Simulation summary

formula  space group  case  method  result
alpha-quartz SiO2  P3221  F on O's site next to a vacancy of Si, charge 0, C1 symmetry, local vibrational mode: the 2nd highest of 2, mainly a stretch of Si-F, in a phonon gap  r²SCAN  share of the mode's kinetic energy (on the defect's F) 0.50; share of the mode's kinetic energy (on a Si 1.57 Å from the defect's F) 0.41; angle of the motion from the c axis (for the defect's F) 69 degrees
monoclinic HfO2  P21/c  magnesium incorporated on the hafnium sublattice neighboring nitrogen incorporated on the oxygen sublattice (Mg_Hf–N_O), charge +2, at a 3-fold site of O, C1 symmetry, local vibrational mode: the highest of 2, mainly a stretch of O-N  r²SCAN  share of the mode's kinetic energy (on the defect's N) 0.53; share of the mode's kinetic energy (on an O 1.32 Å from the defect's N) 0.39; share of the mode's kinetic energy (on an O 1.38 Å from the defect's N) 0.08
hexagonal GaN  -  lithium incorporated on the gallium sublattice neighboring tin incorporated on the gallium sublattice (Li_Ga–Sn_Ga), charge 0, C1 symmetry, local vibrational mode: the 3rd highest of 5, in a phonon gap  r²SCAN  share of the mode's kinetic energy (on the defect's Li) 0.30; share of the mode's kinetic energy (on an N 1.97 Å from the defect's Li) 0.16; share of the mode's kinetic energy (on an N 1.98 Å from the defect's Li) 0.14; share of the mode's kinetic energy (on an N 2.19 Å from the defect's Li) 0.11; angle of the motion from the c axis (for the defect's Li) 84 degrees
4H-SiC  -  carbon self-interstitial (C_i), 4H polytype, charge -1, Cs symmetry, local vibrational mode: the highest of 4, mainly a stretch of C-C  r²SCAN  share of the mode's kinetic energy (on a C 1.43 Å from the defect's C) 0.55; share of the mode's kinetic energy (on the defect's C) 0.43; angle of the motion from the c axis (for the defect's C) 42 degrees
diamond cubic Si  Fd-3m  C on Si's site next to interstitial N, charge 0, C1 symmetry, local vibrational mode: the 3rd highest of 5, mainly a stretch of Si-C  r²SCAN  share of the mode's kinetic energy (on the defect's C) 0.75; share of the mode's kinetic energy (on a Si 1.73 Å from the defect's N) 0.15; share of the mode's kinetic energy (on the defect's N) 0.05; angle of the motion from a ⟨111⟩ direction (for the defect's C) 25 degrees
beta-Si3N4  P63/m  phosphorus incorporated on the silicon sublattice neighboring hydrogen in an interstitial position (P_Si–H_i), charge 0, Cs symmetry, local vibrational mode: the 3rd highest of 3, mostly of atoms other than the defect's H, in a phonon gap  r²SCAN  share of the mode's kinetic energy (on an N 1.00 Å from the defect's H) 0.37; share of the mode's kinetic energy (on a nearby Si, the higher in share of 2 such) 0.21; share of the mode's kinetic energy (on a nearby Si, the lower in share of 2 such) 0.15; share of the mode's kinetic energy (on the defect's H) 0.03